Task: estimate the MACE-MPA-0 (machine-learned potential) result for V3WSi2C6 (space group P3m1).
Answer: elastic constant C44 46.43 GPa, Poisson's ratio (Hill average) 0.346, longitudinal speed of sound in a polycrystal 6.795 km/s, transverse speed of sound in a polycrystal 3.296 km/s and elastic Debye temperature 489.9 K

Q: What does r²SCAN give for rhombohedral LiIrSn2O6 (space group R3) (constrained to the LiIrPb2O6 lattice)?
A: The elastic constant C44 is 63.85 GPa, the Poisson's ratio (Hill average) is 0.188, the longitudinal speed of sound in a polycrystal is 4.854 km/s, the transverse speed of sound in a polycrystal is 3.009 km/s and the elastic Debye temperature is 424.8 K.